Calculated properties

Compound  Space group  Functional  Result
W2Cr3Mn  R-3m  r2SCAN  W 5d projected DOS at the Fermi level (states/eV per W atom) 0.70; Cr 3d projected DOS at the Fermi level (states/eV per Cr atom) 0.80; Mn 3d projected DOS at the Fermi level (states/eV per Mn atom) 0.79
TiRh2Pt5  Pbam  r2SCAN  Ti 3d projected DOS at the Fermi level (states/eV per Ti atom) 0.29; Rh 4d projected DOS at the Fermi level (states/eV per Rh atom) 1.19; Pt 5d projected DOS at the Fermi level (states/eV per Pt atom) 0.82
Nb2Ru3Ga  P4/mmm, No. 123  r2SCAN  Nb 4d projected DOS at the Fermi level (states/eV per Nb atom) 1.11; Ru 4d projected DOS at the Fermi level (states/eV per Ru atom) 0.65; Ga 4s projected DOS at the Fermi level (states/eV per Ga atom) 0.055; Ga 4p projected DOS at the Fermi level (states/eV per Ga atom) 0.049
Sr5Ga5Si  P-6m2, No. 187  r2SCAN  Sr 4d projected DOS at the Fermi level (states/eV per Sr atom) 0.29; Ga 4s projected DOS at the Fermi level (states/eV per Ga atom) 0.023; Ga 4p projected DOS at the Fermi level (states/eV per Ga atom) 0.32; Si 3p projected DOS at the Fermi level (states/eV per Si atom) 0.39
Nb6WFe  I4/mmm, No. 139  r2SCAN  Nb 4d projected DOS at the Fermi level (states/eV per Nb atom) 0.64; W 5d projected DOS at the Fermi level (states/eV per W atom) 0.53; Fe 3d projected DOS at the Fermi level (states/eV per Fe atom) 0.55
Ti2WCu  Fm-3m, No. 225  r2SCAN  Ti 3d projected DOS at the Fermi level (states/eV per Ti atom) 0.85; W 5d projected DOS at the Fermi level (states/eV per W atom) 0.40; Cu 3d projected DOS at the Fermi level (states/eV per Cu atom) 0.18
Ni3Al2  Fdd2, No. 43  r2SCAN  Ni 3d projected DOS at the Fermi level (states/eV per Ni atom) 0.56; Al 3p projected DOS at the Fermi level (states/eV per Al atom) 0.27
Mn2Zn  Cmcm  r2SCAN  Mn 3d projected DOS at the Fermi level (states/eV per Mn atom) 0.59; Zn 3d projected DOS at the Fermi level (states/eV per Zn atom) 0.015
Sn2TeSe  R3m, No. 160  r2SCAN+rVV10  Sn 5s projected DOS at the Fermi level (states/eV per Sn atom) 0.012; Sn 5p projected DOS at the Fermi level (states/eV per Sn atom) 0.053; Te 5s projected DOS at the Fermi level (states/eV per Te atom) 0.006; Te 5p projected DOS at the Fermi level (states/eV per Te atom) 0.023; Se 4p projected DOS at the Fermi level (states/eV per Se atom) 0.025
La5SbS4  I4/mmm, No. 139  r2SCAN+rVV10  La 5d projected DOS at the Fermi level (states/eV per La atom) 0.66; La 4f projected DOS at the Fermi level (states/eV per La atom) 0.16; Sb 5s projected DOS at the Fermi level (states/eV per Sb atom) 0.002; Sb 5p projected DOS at the Fermi level (states/eV per Sb atom) 0.085; S 3p projected DOS at the Fermi level (states/eV per S atom) 0.059
Mg4RuPtSi2  P-6m2, No. 187  r2SCAN  Ru 4d projected DOS at the Fermi level (states/eV per Ru atom) 0.45; Pt 5d projected DOS at the Fermi level (states/eV per Pt atom) 0.088; Si 3p projected DOS at the Fermi level (states/eV per Si atom) 0.26
NiPt2Te4  C2/m, No. 12  r2SCAN  Ni 3d projected DOS at the Fermi level (states/eV per Ni atom) 0.57; Pt 5d projected DOS at the Fermi level (states/eV per Pt atom) 0.32; Te 5s projected DOS at the Fermi level (states/eV per Te atom) 0.040; Te 5p projected DOS at the Fermi level (states/eV per Te atom) 0.40
LaGd2Mg3Ir3  Amm2, No. 38  r2SCAN  La 5d projected DOS at the Fermi level (states/eV per La atom) 0.71; La 4f projected DOS at the Fermi level (states/eV per La atom) 0.072; Gd 5d projected DOS at the Fermi level (states/eV per Gd atom) 0.60; Gd 4f projected DOS at the Fermi level (states/eV per Gd atom) 0.028; Ir 5d projected DOS at the Fermi level (states/eV per Ir atom) 0.26
YIrB4  Pbam, No. 55  r2SCAN  Y 4d projected DOS at the Fermi level (states/eV per Y atom) 0.22; Ir 5d projected DOS at the Fermi level (states/eV per Ir atom) 0.37; B 2p projected DOS at the Fermi level (states/eV per B atom) 0.11
Ni2Pd4As3  Amm2  r2SCAN  Ni 3d projected DOS at the Fermi level (states/eV per Ni atom) 0.76; Pd 4d projected DOS at the Fermi level (states/eV per Pd atom) 0.41; As 4s projected DOS at the Fermi level (states/eV per As atom) 0.13; As 4p projected DOS at the Fermi level (states/eV per As atom) 0.50
SrPt6Au6  Immm, No. 71  r2SCAN  Sr 4d projected DOS at the Fermi level (states/eV per Sr atom) 0.12; Pt 5d projected DOS at the Fermi level (states/eV per Pt atom) 0.67; Au 5d projected DOS at the Fermi level (states/eV per Au atom) 0.17
TaNb2Te6  C2/m, No. 12  r2SCAN+rVV10  Ta 5d projected DOS at the Fermi level (states/eV per Ta atom) 0.70; Nb 4d projected DOS at the Fermi level (states/eV per Nb atom) 0.57; Te 5s projected DOS at the Fermi level (states/eV per Te atom) 0.010; Te 5p projected DOS at the Fermi level (states/eV per Te atom) 0.20
Ti2Mn3Si4  Cmce  r2SCAN  Ti 3d projected DOS at the Fermi level (states/eV per Ti atom) 0.81; Mn 3d projected DOS at the Fermi level (states/eV per Mn atom) 0.69; Si 3p projected DOS at the Fermi level (states/eV per Si atom) 0.13
Ag4Au2In3  P-1, No. 2  r2SCAN  Ag 4d projected DOS at the Fermi level (states/eV per Ag atom) 0.044; Au 5d projected DOS at the Fermi level (states/eV per Au atom) 0.073; In 5s projected DOS at the Fermi level (states/eV per In atom) 0.12; In 5p projected DOS at the Fermi level (states/eV per In atom) 0.35
SrPd2Sn2  C2/m  r2SCAN  Sr 4d projected DOS at the Fermi level (states/eV per Sr atom) 0.34; Pd 4d projected DOS at the Fermi level (states/eV per Pd atom) 0.19; Sn 5s projected DOS at the Fermi level (states/eV per Sn atom) 0.054; Sn 5p projected DOS at the Fermi level (states/eV per Sn atom) 0.43
HfZrPt4Al2  P-6m2, No. 187  r2SCAN  Hf 5d projected DOS at the Fermi level (states/eV per Hf atom) 0.70; Zr 4d projected DOS at the Fermi level (states/eV per Zr atom) 0.74; Pt 5d projected DOS at the Fermi level (states/eV per Pt atom) 0.17; Al 3p projected DOS at the Fermi level (states/eV per Al atom) 0.55
half-Heusler DyAuPb  -  r2SCAN  Dy 5d projected DOS at the Fermi level (states/eV per Dy atom) 0.065; Au 5d projected DOS at the Fermi level (states/eV per Au atom) 0.003; Pb 6s projected DOS at the Fermi level (states/eV per Pb atom) 0.00; Pb 6p projected DOS at the Fermi level (states/eV per Pb atom) 0.018
Ta2Ru6C  Fm-3m  r2SCAN  Ta 5d projected DOS at the Fermi level (states/eV per Ta atom) 0.16; Ru 4d projected DOS at the Fermi level (states/eV per Ru atom) 0.56; C 2p projected DOS at the Fermi level (states/eV per C atom) 0.069
Sc2MgIn5  Amm2, No. 38  r2SCAN  Sc 3d projected DOS at the Fermi level (states/eV per Sc atom) 0.81; In 5s projected DOS at the Fermi level (states/eV per In atom) 0.070; In 5p projected DOS at the Fermi level (states/eV per In atom) 0.24
Y2RhCu2  C2/m, No. 12  r2SCAN  Y 4d projected DOS at the Fermi level (states/eV per Y atom) 0.66; Rh 4d projected DOS at the Fermi level (states/eV per Rh atom) 0.31; Cu 3d projected DOS at the Fermi level (states/eV per Cu atom) 0.084
PaCo2Ir  P4/mmm  r2SCAN  Pa 6d projected DOS at the Fermi level (states/eV per Pa atom) 0.17; Pa 5f projected DOS at the Fermi level (states/eV per Pa atom) 0.24; Co 3d projected DOS at the Fermi level (states/eV per Co atom) 0.60; Ir 5d projected DOS at the Fermi level (states/eV per Ir atom) 0.24
YbRh2  Fd-3m, No. 227  r2SCAN  Yb 5d projected DOS at the Fermi level (states/eV per Yb atom) 0.20; Yb 4f projected DOS at the Fermi level (states/eV per Yb atom) 3.81; Rh 4d projected DOS at the Fermi level (states/eV per Rh atom) 0.93
Ni3VSe2S2  Cmm2, No. 35  r2SCAN  Ni 3d projected DOS at the Fermi level (states/eV per Ni atom) 0.60; V 3d projected DOS at the Fermi level (states/eV per V atom) 0.25; Se 4p projected DOS at the Fermi level (states/eV per Se atom) 0.16; S 3p projected DOS at the Fermi level (states/eV per S atom) 0.13
VAs  P-6m2  r2SCAN  V 3d projected DOS at the Fermi level (states/eV per V atom) 0.56; As 4s projected DOS at the Fermi level (states/eV per As atom) 0.001; As 4p projected DOS at the Fermi level (states/eV per As atom) 0.027
La2FeRuAs2O2  P-4m2, No. 115  r2SCAN  O 2p projected DOS at the Fermi level (states/eV per O atom) 0.005
Nb3V8In  P3m1, No. 156  r2SCAN  Nb 4d projected DOS at the Fermi level (states/eV per Nb atom) 0.76; V 3d projected DOS at the Fermi level (states/eV per V atom) 1.00; In 5s projected DOS at the Fermi level (states/eV per In atom) 0.012; In 5p projected DOS at the Fermi level (states/eV per In atom) 0.18
Sc8GaAl2  Immm, No. 71  r2SCAN  Sc 3d projected DOS at the Fermi level (states/eV per Sc atom) 0.76; Ga 4s projected DOS at the Fermi level (states/eV per Ga atom) 0.011; Ga 4p projected DOS at the Fermi level (states/eV per Ga atom) 0.21; Al 3p projected DOS at the Fermi level (states/eV per Al atom) 0.18